Calculated properties

rVV10 predicts that the scandium indium sulfide ScInS3 [#11] (uniaxially strained by +1.5% along [010], zero transverse strain) has a calculated smallest direct gap of 1.514 eV.